Computed values

Within r2SCAN+rVV10, monoclinic RbTlSe in C2/m is found to have a mass per unit volume of 5.95 g cm⁻³, an energy relative to competing phases of -44 meV per atom and a cohesion energy of 2.85 eV per atom.
RbSrSb in P4/nmm was studied in PBE, where its mass per unit volume equals 3.50 g cm⁻³, its energy relative to competing phases equals -42 meV per atom and its cohesion energy equals 2.47 eV per atom.
Within r²SCAN, monoclinic Ba2HgO2I2 in C2/m is found to have a mass per unit volume of 6.11 g cm⁻³, an energy relative to competing phases of -90 meV per atom and a cohesion energy of 3.84 eV per atom.
Within r²SCAN, hexagonal Li2Cu3S3 in P-6m2 is found to have a mass per unit volume of 3.82 g cm⁻³, an energy relative to competing phases of 163 meV per atom, a cohesion energy of 3.53 eV per atom and a DOS(EF) of 0.39 per eV per atom.
PdBr2Cl in Immm was studied in r2SCAN+rVV10, where its mass per unit volume equals 5.22 g cm⁻³, its energy relative to competing phases equals 20 meV per atom, its cohesion energy equals 2.61 eV per atom and its DOS(EF) equals 0.32 per eV per atom.
tetragonal Ti2TaNb3 in P4/mmm (no spin) was studied in PBE, where its mass per unit volume equals 8.65 g cm⁻³, its cohesion energy equals 6.55 eV per atom and its DOS(EF) equals 2.03 per eV per atom.
orthorhombic Hf3Co2Si3 in Cmcm was studied in r²SCAN, where its mass per unit volume equals 10.20 g cm⁻³, its energy relative to competing phases equals 10 meV per atom, its cohesion energy equals 6.13 eV per atom and its DOS(EF) equals 0.50 per eV per atom.
tetragonal LuPt2BeSi in P4/nmm was studied in r²SCAN, where its mass per unit volume equals 12.72 g cm⁻³, its energy relative to competing phases equals 110 meV per atom, its cohesion energy equals 5.82 eV per atom and its DOS(EF) equals 0.71 per eV per atom.
tetragonal SrMgSi in P4/nmm was studied in r²SCAN, where its mass per unit volume equals 3.00 g cm⁻³, its energy relative to competing phases equals -92 meV per atom, its cohesion energy equals 3.20 eV per atom and its DOS(EF) equals 0.03 per eV per atom.
Within r²SCAN, monoclinic V6Ge2C in C2/m is found to have a mass per unit volume of 6.71 g cm⁻³, a cohesion energy of 5.23 eV per atom and a DOS(EF) of 0.467 per eV per atom.
Within r²SCAN, Rb4AgAu3 in Im-3m is found to have a mass per unit volume of 6.15 g cm⁻³, a cohesion energy of 2.20 eV per atom and a DOS(EF) of 0.01 per eV per atom.
Within r²SCAN, HfCuSiSb in P4/nmm is found to have a mass per unit volume of 9.01 g cm⁻³, a cohesion energy of 4.70 eV per atom and a DOS(EF) of 0.21 per eV per atom.